Calculated properties

HfMo$_{2}$O$_{5}$ (space group C2/m, No. 12); r²SCAN; V/N 11.5 Å3/atom
VNiSb (space group F-43m); r²SCAN+rVV10; formation energy -0.22 eV atom⁻¹
Ti3O5 (space group C2/c); r²SCAN+U; shear modulus of elasticity 52 GPa; Young's modulus 140 GPa
As$_{7}$Ge$_{4}$SbZn$_{4}$ (110) surface (space group F$\bar{4}$3m, No. 216); r²SCAN; surface energy 0.43 J m⁻²
SmAlSF4 (space group P63/mmc); r²SCAN+rVV10; calculated density 4.21 g/cc; energy relative to competing phases 209 meV atom⁻¹
Cr$_{2}$La$_{9}$N$_{18}$Ti$_{4}$ (space group C2/m, No. 12); r²SCAN; formation energy -1.53 eV atom⁻¹
TbInZrS5 (space group C2/m); r²SCAN+rVV10; calculated density 4.91 g/cc; energy relative to competing phases 79 meV atom⁻¹
bowieite (rhodium(III) sulfide); HSE06; theoretical direct band gap 1.15 eV [expt.: band gap = 0.8 eV (orthorhombic, thermal gap)]